{"compound": "Hf₂Si₃Ti₂", "space_group": "C2/m", "method": "SOGGA", "electronic DOS in a window of about ±0.2 eV centered on the Fermi energy [states/eV per atom]": 0.619}
{"compound": "LiMnAsO", "space_group": "Pmma", "method": "MACE-MPA-0 (machine-learned potential)", "volume [Å³/atom]": 16}
{"compound": "N₃PZn₂", "space_group": "Cmc2₁", "method": "HSE06", "calculated E_g^dir [eV]": 4.999, "hole effective mass (harmonic mean over directions) [m_0]": 0.822}
{"compound": "Ag₂In₂STe₃", "space_group": "C2", "method": "PBEsol", "lowest zone-centre optic mode frequency (negative when imaginary) [cm^-1]": 29.47}
{"compound": "monoclinic AlNbO₄", "space_group": "C2/m", "system": "ε_[010] = +0.8%, uniaxial", "method": "r²SCAN", "remark": "doubtful", "electron effective mass [m_0]": 1.34}
{"compound": "Pd₃PtTi₄", "space_group": "Fmm2", "method": "PBEsol", "electronic DOS in a window of about ±0.2 eV centered on the Fermi energy [states/eV per atom]": 1.135}
{"compound": "CGeSi", "space_group": "P-3m1", "method": "HSE06", "calculated band gap [eV]": 0.0}
{"compound": "Y4Ru4Ga", "space_group": "C2/m", "method": "HSE06", "volume [Å³/atom]": 21}
{"compound": "Fr3RbCu4", "space_group": "Pmmm", "system": "+0.5% biaxial strain in the (001) plane", "method": "r²SCAN", "calculated band gap [eV]": 0.0}
{"compound": "As₃AuCa₂Cu₄", "space_group": "P-4m2", "method": "r²SCAN", "electronic DOS in a window of about ±0.2 eV centered on the Fermi energy [states/eV per atom]": 0.299}
{"compound": "Cu₅Fe", "space_group": "Cmmm", "method": "r2SCAN+rVV10", "volume [Å³/atom]": 12}
{"compound": "YLuAu2In4", "space_group": "Amm2", "method": "PBEsol", "volume [Å³/atom]": 22}